Formula; Symmetry; Functional; ΔE_hull [meV per atom]; Cohesive energy of the solid [eV/atom]; Calculated density [g/cm3]; SOC-corrected formation energy [eV/atom]
orthorhombic Cs1 Hf1 Na1 O3; Cmcm, orthorhombic; r2SCAN; 34; 5.51; 6.10; -2.737